Calculated properties

Compound & Space group & Case & Functional & Average electron speed at the Fermi level [10⁵ m/s] \\
\hline
BaSnCSe & R3m & at 2 GPa & SCAN & 2.235 \\
trigonal TaSbBr & #156 & - & DFT-r2SCAN & 5.332 \\